Simulation summary

| Compound | Symmetry | Case | Functional | Remark | Result |
|---|---|---|---|---|---|
| gas-phase reaction Al(CH3CH(CH2)CH3)2F → Al(CH3CH(CH2)CH3)2 + F | - | - | a collision-limit estimate on r2SCAN-D4//PBE0-D3(BJ) with Lindemann falloff | not checked against measurements | log k upper limit (base 10, k in s⁻¹) at 300 °C and 100 Pa N2 -42.2 |
| otherwise Cl-covered Si(001) with a (2×1) reconstruction | - | reaction AsH3(g) → AsH2* + H* (dissociative adsorption) at the two atoms of one dimer (bare Si and bare Si), 2.36 nm² cell | r2SCAN+rVV10 | - | d(As–Si) at the TS (bond formed) 2.40 angstrom; d(H–Si) at the TS (bond formed) 2.16 angstrom; TS bond length of the As–H bond that is cleaved 1.63 angstrom; lower bound on the TS imaginary frequency 834 1/cm |
| orthorhombic lithium lanthanum germanide (LiLaGe2) | Pnma | r2SCAN structure, axes b < a < c | HSE06 + Boltzmann transport with a constant mean free path | the same calculation in r2SCAN missed its lab check; so anisotropic that a polycrystal's value can lie far from the mean | single-band carrier concentration at 295 K from the absolute value of the mean RH 2.01 ×10²² cm⁻³; Hall mobility at 295 K normalized to a 1 nm mean free path 0.648 cm2/V·s |
| HfZrO4 | Pc | Pt on Hf's site, polar orthorhombic phase, Hf and Zr in alternate (001) planes, charge -2, atom: O with 1 Pt at 1.98 Å, 1 Hf at 2.07 Å and 1 Zr at 2.12 Å, 2.0 Å from the defect | DFT-r2SCAN | - | ground-state partial charge on oxygen from Bader analysis -1.17 e; change in O Bader charge relative to the perfect crystal 0.15 e |
| gaseous CaF2 | - | name: calcium difluoride | B2GP-PLYP-D3(BJ)//ωB97X-D3(BJ) | not checked against measurements | IP_vert 11.96 eV; adiabatic IE 11.08 eV; vertical electron affinity (VEA) 0.57 eV; EA_adiab 0.77 eV; VDE of the anion 0.94 eV |
| 4H-SiC(0001) surface functionalized with one OH at each top-layer Si site | - | Cl atom (bonded to Al; accepting an H bond from O) of intact adsorbed AlMe2Cl, coverage 1.02 per nm² | r2SCAN ΔSCF on r2SCAN+rVV10 geometries | its lab check passed, but had no case like this; an idealized termination | Cl 2p3/2 binding energy (referenced to the vacuum level of the adsorbate-free surface, calibrated to one measured line) 203.23 eV |
| an O vacancy with added N near the interface of amorphous HfO2 on amorphous InGa3Zn2O8 | - | 0.7 Å into the amorphous InGa3Zn2O8 from interface 1 | DFT-HSE06 | one site in one model; not checked against measurements | binding energy of N relative to a free N atom (positive if bound), charge state 0 before and after binding 3.47 eV |
| Ru(0001) (clean surface) | - | bis(ethylcyclopentadienyl)ruthenium adsorbed on a full inhibitor layer of hexafluoroacetylacetone (enol) (bound by Hhfac → C5HO2F6* + ½ H2; 2.5 per nm²), 1.57 nm² cell | transition-state theory on r2SCAN+rVV10 | not checked against measurements; with estimated vibrations | Arrhenius parameter Ea of molecular desorption at 250 °C 0.63 eV; base-10 logarithm of the Arrhenius A factor for non-dissociative desorption in s⁻¹ at 250 °C 18.2; log10 of the rate coefficient for molecular desorption in s⁻¹ at 150 °C 10.7; log10 of the rate coefficient for molecular desorption in s⁻¹ at 250 °C 12.2 |
| the gas-phase reaction BiH2Ph → BiH2 + Ph | - | - | a collision-limit estimate on ωB97M(2)//PBE0-D3(BJ) | not checked against measurements | log₁₀ of the upper-bound high-pressure-limit rate coefficient in s⁻¹ at 200 °C -9.7; log₁₀ of the upper-bound high-pressure-limit rate coefficient in s⁻¹ at 300 °C -4.9; log₁₀ of the upper-bound high-pressure-limit rate coefficient in s⁻¹ at 400 °C -1.6 |
| first transition state in the aqueous cleavage of the Si-Cl bond of SiCl3-Cl by OH⁻ | - | 3 further explicit waters, etchant at 1 mol/L, associative path; at this point: Si-O forms and H transfer | ωB97M-V/SMD//B3LYP-D4 | - | Wiberg bond order (WBO) of the silicon–chlorine bond to the leaving group 0.81; intrinsic atomic orbital (IAO) charge on the Si center 1.19 e; IAO charge on the leaving Cl -0.36 e; Wiberg index of the developing Si···O bond 0.12 |
| reaction Ti(N(CH3)2)2(NH2)* → Ti(HN(CH3)2)(N(CH3)2)(NH)* on N/Ti-terminated TiN(100) | - | - | rev-vdW-DF2 | - | r(N···H) of the scissile bond in the transition structure 1.33 angstrom; N···H distance in the TS geometry (bond making) 1.33 angstrom; magnitude of the TS imaginary frequency with the slab atoms held fixed 1469 1/cm; net adsorbate charge at the transition state from Bader analysis -0.25 e; ZPVE correction to the forward barrier height -0.12 eV |
| gas-phase reaction e + ZnH(SH) → SH⁺ + ZnH + 2e | - | - | B2GP-PLYP-D3(BJ)//ωB97X-D3(BJ) | not checked against measurements | thermochemical onset at 0 K 13.91 eV |
| amorphous InGaZnO4 quenched at 3 K/ps | - | 13 O atoms (those within 4 Å of the defect) at an O vacancy (charge 0; the missing O was bonded to 2 Ga and 1 Zn; nearest metals Zn at 1.4 Å, Ga at 1.6 Å, Ga at 2.6 Å, Ga at 3.2 Å and Zn at 3.5 Å) | DFT-r2SCAN | not checked against measurements; a learned potential made the glass | mean O 1s binding energy shift in the initial-state approximation, relative to the same atoms without the defect -0.13 eV |
| α-cristobalite SiO2(101) with 4.9 single silanols per nm² | - | Zr atom (in C6H20HfN3O3Zr; bonded to 3 O, and to 2 O of the surface) of the adsorbed product of the step Zr-O-H* + Hf(NMe2)4 → Zr-O-Hf(NMe2)3* + HNMe2 (earlier: ZrCl4 binds at O-H and loses Cl as HCl, then H2O replaces the grafted group's Cl with OH, releasing HCl (three times)), coverage 0.61 per nm² | r2SCAN ΔSCF on r2SCAN+rVV10 geometries | not checked against measurements; the product may have lower forms; less sure for a transition metal in a compound | ΔBE_initial(Zr 3d5/2) vs. Zr bonded to 4 Cl in ZrCl4(g) -1.21 eV |
| reaction Cu(acac)2* → Cu(acac)* + acac* on Al-terminated θ-CuAl2(001) precovered with 5.5 C2H5 per nm² | - | 1.83 nm² cell, acac: acetylacetonate | rev-vdW-DF2 | the surface itself rearranges; the layer rearranges into a higher form than its reference, and a lower one may exist; getting through the layer probably has a higher barrier | r(Cu···O) of the scissile bond in the transition structure 2.67 angstrom; magnitude of the TS imaginary frequency with the slab atoms held fixed 11 1/cm; net adsorbate charge at the transition state from Bader analysis -3.27 e; ZPVE correction to the forward barrier height -0.02 eV |
| SiH3* on Rh(111) at an acac precoverage of 1.3 nm⁻² | - | 1.57 nm² cell, acac: acetylacetonate | r2SCAN+rVV10//rev-vdW-DF2 | the same calculation in rev-vdW-DF2 missed its lab check on clean surfaces; a bond is so stretched that an adsorbate may be little more than its pieces; an adsorbed state may be short-lived; the slab's lower magnetic state isn't used | formation energy with SiH4(g) and H2(g) as reference states -2.56 eV |
| gas-phase reaction MoFCl5 → MoCl5 + F | - | - | a collision-limit estimate on PBE0-D3(BJ) | not checked against measurements | log₁₀ of the upper-bound high-pressure-limit rate coefficient in s⁻¹ at 200 °C -11.6; log₁₀ of the upper-bound high-pressure-limit rate coefficient in s⁻¹ at 300 °C -6.5; log₁₀ of the upper-bound high-pressure-limit rate coefficient in s⁻¹ at 400 °C -3.0 |
| F-for-O substitution in amorphous In-Ga oxide with 3 In to every 1 Ga | - | at an O site originally bonded to Ga at 1.95 Å, In at 2.14 Å, In at 2.26 Å, In at 2.45 Å | HSE06 (relaxed in HSE06) | a learned potential made the glass; not checked against measurements; one site in one model; includes a lasting rearrangement of the glass | (1−/1+) transition level below the conduction band -1.62 eV |
| tetragonal (P42/nmc) HfO2 with Nd on 6.25% of the cation sites and compensating vacancies on 1.56% of the O sites | - | clamped to the polar phase's (111) plane at +2% biaxial strain, in its own lowest orientation, one quasi-random Hf30Nd2O63 cell | DFT-PBEsol | not checked against measurements; the tetragonal cell is distorted, and is tetragonal only on average | shortest pseudocubic lattice parameter 5.108 angstrom; intermediate pseudocubic lattice constant 5.154 angstrom; maximum pseudocubic lattice parameter 5.175 angstrom |
| gaseous Mo(CO)4(PF3)⁺ | - | doublet, cation of: tetracarbonyl(trifluorophosphine)molybdenum | ωB97X-D3(BJ) | - | max. Hirshfeld spin population per carbonyl ligand 0.11; Hirshfeld spin population on the trifluorophosphine ligand 0.03 |
| the reaction CF2CO* → CF2* + CO* on Ir(211) | - | - | optB88-vdW//rev-vdW-DF2 | the same calculation in rev-vdW-DF2 missed its lab check | reaction barrier measured from the adsorbed reactant 0.07 eV; TS energy vs. gas-phase reactant -3.21 eV |
| gaseous tBuF⁺ | - | doublet, cation of: tert-butyl fluoride | ωB97X-D3(BJ) | - | zero-point vibrational energy (ZPVE) 3.259 eV |
| Cu(111) (clean surface) | - | (cyclopentadienyl)tris(dimethylamido)hafnium adsorbed on a full inhibitor layer of 1-octanethiol (bound by OctSH → C8H17S* + ½ H2; 6.1 per nm²), less one molecule per cell,, 1.48 nm² cell | r2SCAN+rVV10 | - | closest H···H contact between the adsorbed molecule and the inhibitor layer 2.11 angstrom; height of the precursor's Hf relative to the undisturbed layer's topmost non-H atom 3.2 angstrom; Bader charge of the adsorbate 0.01 e |
| a-In-Zn-O (cation ratio In:Zn = 5:1) | - | In atom (bonded to 6 O at 2.15 to 2.25 Å), defect-free, quenched sample 1 | LAK on r2SCAN geometries | such values missed their lab check, which had only other elements; a learned potential made the glass; the sign means little, as η is near 1 | ¹¹⁵In NQCC (C_Q) 87 MHz |
| one Rh atom filling a single Al vacancy 4.2 Å beneath the Al/Ni-terminated (110) facet of NiAl | - | - | rev-vdW-DF2 | - | signed vertical distance of Rh above the clean slab's top atoms -4.16 angstrom; shift of Rh from its lattice site 0.01 angstrom; Rh–Ni nearest-neighbour distance 2.61 angstrom; Rh–Al nearest-neighbour distance 2.76 angstrom; q_Bader(Rh) -0.92 e; largest shift in a host atom's position 0.13 angstrom |
| amorphous Si3N4, surface groups: 4.3 NH2/nm² + 4.3 NH/nm² | - | reaction [C2H2O2]H* + RuO4 → [C2H2O2]ORuO2(OH)* at a full inhibitor layer of acetic acid (bound by AcOH + NH2* → C2H3O2* + NH3; 4.3 per nm²), less one molecule per cell,, 1.16 nm² cell, gas at 10 Pa | transition-state theory on r2SCAN+rVV10 | not checked against measurements; its edge-sharing tetrahedra may be unusually reactive; one patch of a glass that a learned potential made; the slab has a lower form; with estimated vibrations | log10 of the site-normalised net rate (s⁻¹) at 150 °C, parallel reactions not considered -7.4; log10 of the site-normalised net rate (s⁻¹) at 250 °C, parallel reactions not considered -5.9; log10 of the site-normalised net rate (s⁻¹) at 350 °C, parallel reactions not considered -5.0 |
| Si dangling bond (back-bonded to two Ge and one O) near the HfO2/SiO2/Si0.75Ge0.25(001) interface with Si0.75Ge0.25 strained to Si | - | 0.4 Å into the Si0.75Ge0.25 from interface 4, the lower (001) face of Si0.75Ge0.25 against SiO2, total charge 0, reaction: Si• + H2 → Si-H + H | DFT-r2SCAN | one path at one site in one model; the released atom ends up bonded, not free; the same calculation in HSE06 missed its lab check | Ea (forward) 0.99 eV |
| TiS | P-6m2 | r2SCAN structure | LAK + Boltzmann transport with a constant mean free path | not checked against measurements | orbital contribution to the transverse MR ratio (3-axis avg., B·λ = 100 T·nm) 0.98 %; orbital contribution to the transverse MR ratio (3-axis avg., B·λ = 1000 T·nm) 70 %; longitudinal Lorentz-force magnetoresistance Δρ/ρ0 (three-axis mean, B × mean free path = 100 T nm) 0.039 %; longitudinal Lorentz-force magnetoresistance Δρ/ρ0 (three-axis mean, B × mean free path = 1000 T nm) 1.1 % |
| layer of atomic N on the Mo(110) surface | - | 5.3 N atoms/nm² | r2SCAN+rVV10 on rescaled rev-vdW-DF2 geometries | the same calculation in rev-vdW-DF2 missed its lab check on pure metals | mean adsorption energy per N atom (N taken from gaseous NH3 minus 3/2 H2, negative if exothermic) -1.02 eV |
| rhombohedral AlLaO3 | R-3c | copper dopant on an aluminum site, in its lowest form at each charge | DFT-HSE06 | rough, as the host's stress is far from linear; it may have changed its form; not checked against measurements | change in defect formation energy at -2% biaxial strain in the (001) plane for charge state -2, with the Fermi level at the VBM 450 meV |
| monoclinic HfO2 | P2_1/c | defect pair of a titanium dopant on a hafnium site and a fluorine interstitial, in its lowest form at each charge | DD-r2SCAN | the pair may not be bound; the supercell may bias an open shell's anisotropy; not checked against measurements | biaxial strain coefficient of the formation energy ((001) plane, tensile strain positive) in charge state -3, Fermi energy at the valence-band maximum -84 meV/%; dE_f/dε (uniaxial stress ∥ [100], tensile ε > 0, q = -3, EF = E_VBM) -136 meV/% |
| *CCCCC → *CCC + *C2 on the Si-terminated (112) facet of tetragonal-phase WSi2 | - | - | rev-vdW-DF2 | not checked against measurements; the surface itself rearranges | ΔE_rxn (species adsorbed separately) 0.90 eV |